{"formula": "the reaction CCN* → CN* + C* on Si-terminated Mo3Si(110)", "xc": "rev-vdW-DF2", "d(C–C) at the saddle point for the bond being cleaved [Å]": 1.78, "absolute value of the transition-state imaginary frequency, frozen slab [cm⁻¹]": 359, "total net Bader charge of the adsorbed species in the TS geometry [e]": -1.77, "ZPE correction to the forward barrier [eV]": -0.09}
{"formula": "reaction cyclo[CCCHCHCHCH]* → CHCHCHCHCC* on Si-terminated tetragonal WSi2(112)", "xc": "rev-vdW-DF2", "remark": "the surface itself rearranges", "d(C–C) at the saddle point for the bond being cleaved [Å]": 2.20, "absolute value of the transition-state imaginary frequency, frozen slab [cm⁻¹]": 293, "total net Bader charge of the adsorbed species in the TS geometry [e]": -2.53, "ZPE correction to the forward barrier [eV]": -0.12}
{"formula": "fragmentation of surface-bound CH2C(C)CH2 into surface-bound CH2CC and CH2 on the (001) face of beta-Mo2N terminated by molybdenum and nitrogen", "xc": "rev-vdW-DF2", "remark": "the program warned about an electronic state", "d(C–C) at the saddle point for the bond being cleaved [Å]": 2.20, "absolute value of the transition-state imaginary frequency, frozen slab [cm⁻¹]": 333, "total net Bader charge of the adsorbed species in the TS geometry [e]": -1.55, "ZPE correction to the forward barrier [eV]": -0.11}
{"formula": "reaction chain-C6* → CCCC* + C2* on Si-terminated IrSi(011) (axes b < a < c)", "case": "chain-C6: a chain of bare carbon atoms", "xc": "rev-vdW-DF2", "d(C–C) at the saddle point for the bond being cleaved [Å]": 2.20, "absolute value of the transition-state imaginary frequency, frozen slab [cm⁻¹]": 342, "total net Bader charge of the adsorbed species in the TS geometry [e]": -2.68, "ZPE correction to the forward barrier [eV]": -0.10}
{"formula": "C2H5* dissociation into CH3* and CH2* on Mo(111)", "xc": "rev-vdW-DF2", "d(C–C) at the saddle point for the bond being cleaved [Å]": 2.16, "absolute value of the transition-state imaginary frequency, frozen slab [cm⁻¹]": 374, "total net Bader charge of the adsorbed species in the TS geometry [e]": -0.72, "ZPE correction to the forward barrier [eV]": -0.09}
{"formula": "the reaction CH2C(O)CC(CH)O* → CH2C(O)CCO* + CH* on Ir(211)", "xc": "rev-vdW-DF2", "d(C–C) at the saddle point for the bond being cleaved [Å]": 2.25, "absolute value of the transition-state imaginary frequency, frozen slab [cm⁻¹]": 371, "total net Bader charge of the adsorbed species in the TS geometry [e]": -0.77, "ZPE correction to the forward barrier [eV]": -0.10}
{"formula": "the reaction cyclo[CCHCH2CHCHCHCHCH]* → CHCHCHCHCHCH2CHC* on Al-terminated θ-CuAl2(001)", "xc": "rev-vdW-DF2", "d(C–C) at the saddle point for the bond being cleaved [Å]": 2.24, "absolute value of the transition-state imaginary frequency, frozen slab [cm⁻¹]": 359, "total net Bader charge of the adsorbed species in the TS geometry [e]": -2.96, "ZPE correction to the forward barrier [eV]": -0.08}
{"formula": "the reaction C2H2* → 2 CH* on Al/Rh-terminated RhAl(110)", "xc": "rev-vdW-DF2", "d(C–C) at the saddle point for the bond being cleaved [Å]": 2.29, "absolute value of the transition-state imaginary frequency, frozen slab [cm⁻¹]": 274, "total net Bader charge of the adsorbed species in the TS geometry [e]": -1.72, "ZPE correction to the forward barrier [eV]": -0.10}
{"formula": "C2H4(ads) → 2 CH2(ads) on TiN(100) with N/Ti termination", "xc": "rev-vdW-DF2", "d(C–C) at the saddle point for the bond being cleaved [Å]": 2.94, "absolute value of the transition-state imaginary frequency, frozen slab [cm⁻¹]": 117, "total net Bader charge of the adsorbed species in the TS geometry [e]": -1.25, "ZPE correction to the forward barrier [eV]": -0.18}
{"formula": "CCHCHCCHC* dissociation into CCHCHC* and CHC* on Ni(111)", "xc": "rev-vdW-DF2", "remark": "the barrier may be too low, as DFT didn't follow the whole path", "d(C–C) at the saddle point for the bond being cleaved [Å]": 2.10, "absolute value of the transition-state imaginary frequency, frozen slab [cm⁻¹]": 88, "total net Bader charge of the adsorbed species in the TS geometry [e]": -1.31, "ZPE correction to the forward barrier [eV]": -0.10}
{"formula": "cyclo[CCHCH(O)CHCH]* → CHCH(O)CHCHC* on W(110)", "xc": "rev-vdW-DF2", "d(C–C) at the saddle point for the bond being cleaved [Å]": 2.18, "absolute value of the transition-state imaginary frequency, frozen slab [cm⁻¹]": 191, "total net Bader charge of the adsorbed species in the TS geometry [e]": -2.09, "ZPE correction to the forward barrier [eV]": -0.04}
{"formula": "the reaction cyclo[CCCCHCH]* → CCHCHCC* on Al/Ir-terminated IrAl(110)", "xc": "rev-vdW-DF2", "d(C–C) at the saddle point for the bond being cleaved [Å]": 2.09, "absolute value of the transition-state imaginary frequency, frozen slab [cm⁻¹]": 363, "total net Bader charge of the adsorbed species in the TS geometry [e]": -1.54, "ZPE correction to the forward barrier [eV]": -0.06}
{"formula": "dissociation step *CHC → *CH + *C on the (111) facet of Al3Sc terminated by both Al and Sc", "xc": "rev-vdW-DF2", "d(C–C) at the saddle point for the bond being cleaved [Å]": 2.40, "absolute value of the transition-state imaginary frequency, frozen slab [cm⁻¹]": 219, "total net Bader charge of the adsorbed species in the TS geometry [e]": -3.81, "ZPE correction to the forward barrier [eV]": -0.07}
{"formula": "the reaction CH2CHCHCCHCH* → CHCHCCHCH* + CH2* on Cu(111)", "xc": "rev-vdW-DF2", "remark": "the saddle has no imaginary mode on a rigid slab", "d(C–C) at the saddle point for the bond being cleaved [Å]": 2.51, "total net Bader charge of the adsorbed species in the TS geometry [e]": -1.43, "ZPE correction to the forward barrier [eV]": -0.14}
{"formula": "elementary step CH2CH* + * → CH2* + CH* on Al-terminated RuAl(100)", "xc": "rev-vdW-DF2", "d(C–C) at the saddle point for the bond being cleaved [Å]": 2.37, "absolute value of the transition-state imaginary frequency, frozen slab [cm⁻¹]": 317, "total net Bader charge of the adsorbed species in the TS geometry [e]": -2.31, "ZPE correction to the forward barrier [eV]": -0.11}
{"formula": "CH3C(C)CHCCH2* dissociation into CH3C(C)CH* and CH2C* on Ru(0001)", "xc": "rev-vdW-DF2", "d(C–C) at the saddle point for the bond being cleaved [Å]": 1.89, "absolute value of the transition-state imaginary frequency, frozen slab [cm⁻¹]": 406, "total net Bader charge of the adsorbed species in the TS geometry [e]": -1.00, "ZPE correction to the forward barrier [eV]": -0.06}